First-principles data

According to HSE06 hybrid DFT, Ga$_4$Co$_5$Mn(110) (P4/mmm) (8.0 Å film) (remark: doubtful: it includes the strain energy of another functional's geometry) has a specific surface energy of 1.1 J/m^2.